Calculated properties

We ran DFT (r2SCAN) on Tl4Si5O12 [C2/c, No. 15] and found that its formation energy from the elements is -2.4 eV/atom.
We ran r2SCAN+rVV10 on Y4PTe3 [I4/mmm, No. 139] and found that its formation energy from the elements is -1.6 eV/atom.
We ran DFT (r2SCAN) on KLiBi2F8 [P-1, No. 2] and found that its formation energy from the elements is -2.7 eV/atom.
When Tl2SrP2O6 [C2/m] is calculated with DFT (r2SCAN), the formation energy from the elements is -2.2 eV/atom.
When FePd6Cu5 [Cmmm, No. 65] is calculated with DFT (r2SCAN), the formation energy from the elements is -0.2 eV/atom.
We ran DFT (r2SCAN) on VNi9Sb2 [P4/mmm] and found that its formation energy from the elements is -0.1 eV/atom.
When Pu2ClF4 [R-3m, No. 166] is calculated with r2SCAN+U, the formation energy from the elements is -3.7 eV/atom.
We ran r2SCAN+rVV10 on RbKNbCl6 [P-31c, No. 163] and found that its formation energy from the elements is -1.9 eV/atom.
We ran DFT (r2SCAN) on Zr2Cr4Ga3N3 [C2/c, No. 15] and found that its formation energy from the elements is -0.8 eV/atom.
We ran DFT (r2SCAN) on Ba5MgIn2 [I4/mcm, No. 140] and found that its formation energy from the elements is -0.3 eV/atom.
We ran DFT (r2SCAN) on ZnAl3 [Pm-3m] and found that its formation energy from the elements is 0.0 eV/atom.
When C10H11ClN2O2S [P-1] is calculated with r2SCAN+rVV10, the formation energy from the elements is -0.2 eV/atom.